compound & symmetry & system & functional & result \\
\hline
InO2Rb & R-3m & -1.5% uniaxial strain along [0001] & LDA & average volume per atom 14.7 Å^3/atom \\
In2Se5 & I4/m & - & r²SCAN & compression modulus 23 GPa \\
BHg2 & P-3m1 & - & OFR2 & ΔE_f 0.35 eV per atom \\
Pd2W & Immm & +2% biaxial strain in the (001) plane & HSE06 & minimum optical phonon frequency ω_min at the Γ point (imaginary modes negative) 106.2 1/cm \\
BaCu2Mg & R-3m & - & PET-OMat-S (machine-learned potential) & elastic stiffness constant C44 10.97 GPa; ν_VRH 0.329; polycrystalline P-wave velocity 3.419 km/s; speed of sound (shear waves, polycrystal) 1.726 km/s; Debye temperature Θ_D from the average sound velocity 197.2 K \\
LuCoC2 & Amm2 & +0.75% shear strain between [001] and [010] & HSE06 & minimum optical phonon frequency ω_min at the Γ point (imaginary modes negative) 163.6 1/cm \\
BaN2Ti & P4/nmm & - & HSE06 & theoretical VBM–CBM gap 1.65 eV \\
CdMgO3Zn & P3m1 & +1.5% uniaxial strain along [1-100], other dimensions held & r²SCAN & theoretical VBM–CBM gap 0.97 eV \\